Computed values

crystal  symmetry  system  method  remark  result  expt.
beta-Al2TiO5  Cmcm, no. 63  -  LDA  doubtful: it includes the strain energy of another functional's geometry  ΔEf -3.39 eV per atom  formation enthalpy = -2607.1 kJ/mol (rhomb, 298 K)
MgCaO2  Pmmn, no. 59  -  PBEsol  -  cell volume per atom 11.5 Å3/atom  -
V4InGa  C2/m, no. 12  -  PET-OMat-S (machine-learned potential)  -  G_VRH 75.24 GPa; VRH Young's modulus 190.9 GPa; Voigt-Reuss-Hill Poisson ratio ν_VRH 0.269; polycrystalline longitudinal sound velocity 5.792 km/s; polycrystalline shear wave velocity 3.258 km/s; Debye temperature from elastic constants 436.1 K  -
Cu3AsSe4  I-42m, no. 121  +1.6% uniaxial strain along [001], other dimensions held  r2SCAN  -  mean distance to the closest neighbouring atom 2.406 angstrom; shortest Cu–X distance (X in the first shell) 2.394 angstrom; maximum distance from Cu to its first-shell neighbors 2.415 angstrom  -
Sc3Ir2In  P4/mmm, no. 123  -  PET-OMAD-S (machine-learned potential)  -  frequency of the lowest Γ-point optical mode (negative values denote imaginary frequencies) 70.63 cm⁻¹  -
Cd6SSe4Te  P3m1, no. 156  -  r2SCAN  without LO-TO splitting  highest phonon wavenumber at q = 0 (without LO–TO splitting) 275 cm⁻¹  -
LaBiO4  C2/c, no. 15  -  LDA  doubtful  mh* (harmonic average over directions) 2.261 mₑ  -
defect chalcopyrite CdAl2S4  -  -  vdW-DF3-opt2  -  ΔEf -1.11 eV per atom  -
LiCaAs  P63/mmc, no. 194  -  r2SCAN  -  crystal density 3.264 g/cc; mean distance to the closest neighbouring atom 2.726 angstrom; a 4.359 angstrom; c lattice constant 7.538 angstrom; mean Ca-site bond distance (CN = 12) 3.144 angstrom  -
MoIrSi  Imma  -  PBEsol  -  frequency of the lowest Γ-point optical mode (negative values denote imaginary frequencies) 77.56 cm⁻¹  -
Ba2ZnF6  P-3m1, no. 164  -  SevenNet-0+D3(BJ) (machine-learned potential)  -  frequency of the lowest Γ-point optical mode (negative values denote imaginary frequencies) -64.48 cm⁻¹  -
KRbZnSnTe4  I222, no. 23  -  r²SCAN+D3(BJ)-ATM  doubtful  ε(0) 10.5  -